Q: What does r2SCAN+rVV10 give for HBr on monoclinic HfO₂(001) after fluorination to 7.6 bridging F per square nanometre (not dissociated, surface concentration 0.95E14 cm-2) (remark: one of several forms of this termination; the surface is metastable, as it has a lower form; at best metastable, as a reacted form is lower in r2SCAN+rVV10)?
A: The shortest Br-Hf bond length between adsorbate and surface is 3.04 Å and the largest change in Br–H bond distance upon adsorption is 0.012 Å.